Computed values

formula, symmetry, case, experiment, functional, remark, result
SnSi5Ge6, P-4m2, -, -, DFT (PBE), -, cell parameter a 4.034 Å; c-axis length 17.13 Å; D_calc 4.139 g/cm³; mean nearest-neighbour (NN) spacing 2.457 Å; d_min(Sn–first shell) 2.612 Å; first-shell Sn bond distance (max.) 2.612 Å
Ca5Cr5O14, P-3m1, -, -, PBE+U, -, cell volume per atom 12.7 Å^3/atom
MnFePt6, P4/mmm, -, -, DFT (PBEsol), -, cell parameter a 3.865 Å; c-axis length 7.746 Å; D_calc 18.38 g/cm³; mean nearest-neighbour (NN) spacing 2.725 Å; d_min(Mn–first shell) 2.733 Å; first-shell Mn bond distance (max.) 2.750 Å
YSc6N7, R-3m, -1% equibiaxial strain in (0001), -, PET-OMat-S (machine-learned potential), -, cell volume per atom 11.8 Å^3/atom
CuSnO2, P4mm, -, -, DFT-LDA, doubtful, mean density of states in a window of roughly ±0.2 eV centred on E_F 0.379 states/eV per atom
ordered ZnS0.6Se0.2Te0.2, R3m, -, -, MACE-MPA-0 (machine-learned potential), -, shear modulus (VRH average) 24.30 GPa; aggregate Young's modulus Y (VRH) 63.83 GPa; single-crystal elastic constant C11 90.00 GPa; single-crystal elastic constant C12 42.03 GPa; single-crystal elastic constant C13 33.82 GPa; single-crystal elastic constant C33 114.5 GPa
TaVO5, P21/m, "+2.4% biaxial strain in the (001) plane, other dimensions held", -, PET-MAD-S 1.6 (machine-learned potential), -, strain energy 12.64 meV/atom; average in-plane stress (tensile positive) 6.061 GPa
Au3CuSn4, P2/m, -, -, PET-OMat-S (machine-learned potential), without LO-TO splitting, highest phonon wavenumber at q = 0 (without LO–TO splitting) 182 cm-1
spinel-type Li2MoO4, -, -, -, DFT (PBEsol), -, CBM effective mass 2.28 m_0
TaSiC2, P3m1, -, -, PET-MAD-S 1.6 (machine-learned potential), -, heat of formation -0.04 eV/atom
Ga6P4AsSb, Cm, on the lattice of In6P4AsSb, -, PBE+D4, -, calculated bandgap energy 0.00 eV
Ba2LaNbO6, C2/m, -2.4% biaxial strain in the (001) plane, -, PET-OMAD-S (machine-learned potential), without LO-TO splitting, highest phonon wavenumber at q = 0 (without LO–TO splitting) 734 cm-1
WGeSi, I4mm, -, -, PET-OMAD-S (machine-learned potential), -, heat of formation -0.22 eV/atom
ordered Ge0.5Si0.5O2, Cc, +1% equibiaxial strain in (100), -, r2SCAN meta-GGA, -, cell parameter a 9.052 Å; lattice constant b 4.883 Å; c-axis length 8.862 Å; D_calc 3.060 g/cm³; mean nearest-neighbour (NN) spacing 1.632 Å; d_min(O–first shell) 1.601 Å
Al2Te3, P-3m1, "+2.4% uniaxial strain along [11-20], other dimensions held", -, DFT-LDA, -, mean density of states in a window of roughly ±0.2 eV centred on E_F 0.333 states/eV per atom
cubic ZrO2, -, -, "ZrO2 (monoclinic, P21/c): formation enthalpy = -258.5 kcal/mol (298 K)", SevenNet-l3i5 (machine-learned potential), -, heat of formation -3.28 eV/atom